First-principles data

The (100) surface of Zr2TaGe2 (P4/mbm) (6.9 Å film) was studied in r2SCAN+SOC, where its electronic density of states near the Fermi level (within about 0.2 eV) equals 0.902 states/eV per atom.
Within HSE06, a (11-20) thin film of MgIr2Zn6 (film thickness ca. 7 Å, Miller–Bravais indices {10-10} in the hexagonal parent, Cd substitution at the outermost Zn positions) is found to have an electronic density of states near the Fermi level (within about 0.2 eV) of 0.337 states/eV per atom.
Within PBEsol, Pd5Au2Sb (I4/mmm, #139) is found to have an electronic density of states near the Fermi level (within about 0.2 eV) of 0.433 states/eV per atom, a Voigt–Reuss–Hill shear modulus of 45.10 GPa, a Hill-averaged Young's modulus of 125.1 GPa, a stiffness matrix element C11 of 233.3 GPa, a stiffness matrix element C12 of 145.5 GPa and a stiffness matrix element C13 of 172.2 GPa.
Within r2SCAN+rVV10, the (110) facet of Y8FeGa2 (C2/m, #12) (9.5 Å thick layer) is found to have an electronic density of states near the Fermi level (within about 0.2 eV) of 1.101 states/eV per atom.
A (110) film of CaLaPdAu (about 10 Å thick, with Cu for the outermost Au) was studied in r²SCAN, where its electronic density of states near the Fermi level (within about 0.2 eV) equals 0.751 states/eV per atom.
The (100) facet of Au3In5Sn (Imm2, #44) (9.2 Å thick layer) was studied in vdW-DF3-opt1 (remark: doubtful), where its electronic density of states near the Fermi level (within about 0.2 eV) equals 0.423 states/eV per atom.
Within r2SCAN+rVV10, the (100) facet of CoPt3 (I4/mmm, #139) (5.7 Å thick layer) is found to have an electronic density of states near the Fermi level (within about 0.2 eV) of 0.997 states/eV per atom and a maximum atom-resolved spin moment of 2.342 μB.
Within r2SCAN+D3(BJ), a 2D form of FeRhSe2 (P-4m2, #115) (2-layer) is found to have an electronic density of states near the Fermi level (within about 0.2 eV) of 0.411 states/eV per atom.
Within HSE06, the (10-10) facet of Y3Cu2In3 (P-62m, #189) (6.5 Å thick layer) (remark: doubtful) is found to have an electronic density of states near the Fermi level (within about 0.2 eV) of 0.869 states/eV per atom.
The (001) facet of PtCu (I41/amd, #141) (15.2 Å thick layer) was studied in r²SCAN, where its electronic density of states near the Fermi level (within about 0.2 eV) equals 0.978 states/eV per atom.
Within PBEsol, LaNiCuGa (R3m) is found to have an electronic density of states near the Fermi level (within about 0.2 eV) of 0.713 states/eV per atom, a mean carrier speed at the Fermi energy of 3.885 10⁵ m/s, a Voigt–Reuss–Hill shear modulus of 33.91 GPa, a Hill-averaged Young's modulus of 90.16 GPa, a stiffness matrix element C11 of 162.8 GPa and a stiffness matrix element C12 of 71.45 GPa.
Within EV93, the (11-20) surface of PtCu2 (P-3m1) (5.3 Å film) is found to have an electronic density of states near the Fermi level (within about 0.2 eV) of 0.412 states/eV per atom.
Within r²SCAN, RuCuAl2 (Fm-3m) is found to have an electronic density of states near the Fermi level (within about 0.2 eV) of 0.381 states/eV per atom and a mean carrier speed at the Fermi energy of 7.195 10⁵ m/s.
A 2D form of ZrNbSe4 (P2/m, #10) (2-layer) was studied in r²SCAN, where its electronic density of states near the Fermi level (within about 0.2 eV) equals 0.435 states/eV per atom.
LiNi2Si (Fm-3m, #225) was studied in PBEsol, where its electronic density of states near the Fermi level (within about 0.2 eV) equals 0.575 states/eV per atom and its mean carrier speed at the Fermi energy equals 5.127 10⁵ m/s.
Within MS0, a sheet of VSn2Se6 (P-31m) (1 layer) (remark: doubtful: the cells may differ in a second way, such as a distortion that only some of them made, so their differences needn't come from the stated change) is found to have an electronic density of states near the Fermi level (within about 0.2 eV) of 0.303 states/eV per atom.